With HSE06 (partly with r²SCAN force constants) + T-matrix and Boltzmann transport, we obtain for a Nb$_{Si}$ center in 3C-SiC (+1 charge state, 1 × 10²⁰ defects per cm³, excluding phonon scattering by free carriers) (remark: the same calculation in r2SCAN missed its lab check on dopants that give free carriers; the defect's scattering is probably a little low; may not be converged in the phonon mesh; from a small supercell, whose images affect the defect strongly) a lattice thermal conductivity at 300 K (with only the defect's force-constant change) of 326 W/(m K).